crystal; system; functional; remark; initial-state Ga 1s binding-energy shift (relative to its element's mean in the defect-free film) [eV]; initial-state Ga 1s binding-energy shift (relative to the same atom without the defect) [eV]
amorphous form of Ga2O3; "Ga atom (neighbours O at 1.87, 1.92, 1.94 and 2.09 Å; H at 1.78 Å; nearest metal Ga at 2.91 Å; 1.78 Å from the defect) at an O vacancy holding one H (charge +1; as H on metal; the missing O was bonded to 3 Ga; nearest metals Ga at 1.8 Å, Ga at 2.2 Å, Ga at 2.3 Å, Ga at 3.1 Å and Ga at 3.6 Å)"; DFT-r2SCAN; "not checked against measurements; a learned potential made the glass; without the cell's charged background, about 0.2 eV higher per unit of positive charge; with the core hole its sign may differ"; 0.59; 0.48
a-Ga-Zn-O (cation ratio Ga:Zn = 2:1); "Ga atom (bonded to 4 O; 3.51 Å from the defect) at interstitial H (charge -1; as H on metal; nearest metals Zn at 1.6 Å, Zn at 1.7 Å, Zn at 2.8 Å, Ga at 3.0 Å and Zn at 3.1 Å)"; DFT-r2SCAN; "not checked against measurements; a learned potential made the glass; usually not the lowest form at this charge; without the cell's charged background, about 0.2 eV higher per unit of positive charge; with the core hole its sign may differ"; 0.06; 0.02
a-Ga-Zn-O (cation ratio Ga:Zn = 5:1); "Ga atom (bonded to 4 O; 2.59 Å from the defect) at an O vacancy (charge 0; the missing O was bonded to 3 Ga; nearest metals Ga at 1.4 Å, Ga at 1.6 Å, Ga at 2.6 Å, Ga at 3.3 Å and Ga at 3.3 Å)"; DFT-r2SCAN; "not checked against measurements; a learned potential made the glass; includes a lasting rearrangement of the glass; with the core hole its sign may differ"; 0.05; -0.20
amorphous In-Ga-Zn oxide (In:Ga:Zn = 1:4:1); "Ga atom (bonded to 3 O and 1 H; to 4 O without the defect; 1.80 Å from the defect) at an O vacancy holding one H (charge +1; as H on metal; the missing O was bonded to 2 Ga and 1 Zn; nearest metals Ga at 1.9 Å, Ga at 1.9 Å, Zn at 2.3 Å, Zn at 3.6 Å and Zn at 3.7 Å)"; DFT-r2SCAN; "not checked against measurements; a learned potential made the glass; without the cell's charged background, about 0.2 eV higher per unit of positive charge; with the core hole its sign may differ"; 0.60; 0.81
a-Ga-Zn-O (cation ratio Ga:Zn = 1:1); "Ga atom (bonded to 4 O; 3.82 Å from the defect) at an O vacancy (charge 0; the missing O was bonded to 1 Ga and 3 Zn; nearest metals Zn at 1.6 Å, Zn at 1.6 Å, Zn at 1.9 Å, Ga at 2.2 Å and Ga at 3.2 Å)"; DFT-r2SCAN; "not checked against measurements; a learned potential made the glass; with the core hole its sign may differ"; -0.19; 0.01
a-In-Ga-O (cation ratio In:Ga = 1:5); "Ga atom (bonded to 4 O; 3.87 Å from the defect) at an O vacancy (charge 0; the missing O was bonded to 1 In and 2 Ga; nearest metals Ga at 1.4 Å, In at 1.7 Å, Ga at 2.6 Å, Ga at 3.5 Å and Ga at 3.5 Å)"; DFT-r2SCAN; "not checked against measurements; a learned potential made the glass; includes a lasting rearrangement of the glass; with the core hole its sign may differ"; 0.16; 0.06
a-In-Ga-O (cation ratio In:Ga = 1:2); "Ga atom (with a share of the trapped electrons; neighbours O at 1.87, 1.97 and 2.11 Å; nearest metal In at 2.64 Å; 1.78 Å from the defect) at an O vacancy (charge 0; the missing O was bonded to 2 In and 1 Ga; nearest metals In at 1.6 Å, Ga at 1.8 Å, In at 2.7 Å, Ga at 3.0 Å and Ga at 3.3 Å)"; DFT-r2SCAN; "not checked against measurements; a learned potential made the glass; with the core hole its sign may differ"; 0.41; 0.10